fluorite CdF2(111) slab, 9.3 Å thick film; HSE06@PBE; E_vac − E_VBM 9.89 eV; vs experiment: CdF2 (Fm-3m): ionisation energy 11.7 eV (photoemission threshold, UPS)
chalcopyrite BeSnAs2(110) slab, 4.0 Å thick film; PBEsol+D3(BJ); E_vac − E_VBM 5.18 eV